| Formula | Space group | Theory | Volume [Å³ per atom] |
|---|---|---|---|
| HfZrGeC | P-6m2 | DFT-r2SCAN | 16.2 |
| C9H13N3O4 | P-1 | r²SCAN+rVV10 | 8.6 |
| Pd3NiTi2ZrAs4 | Pm | DFT-r2SCAN | 16.6 |
| Mg4SrSi2 | P4_2/mnm | DFT-r2SCAN | 22.6 |